Calculated properties

Crystal	Space group	Case	Functional	Work function [eV]
tetragonal CuTmAs2	#129	(102) surface, CuAs termination above Tm	r²SCAN	4.1
Ti3Pt4Bi2Sb2	I-42m	(110) surface, ending in Pt over Ti2Bi2	r²SCAN	4.2
tetragonal Ga2Ir3Mg	#123	(001) surface, a half layer of Ir termination above Ga	r²SCAN	4.2
tetragonal Co5Ti3B2	#127	(100) surface, Ti termination above Co, Co, Ti, B, Co, TiCo and Co	r²SCAN	4.3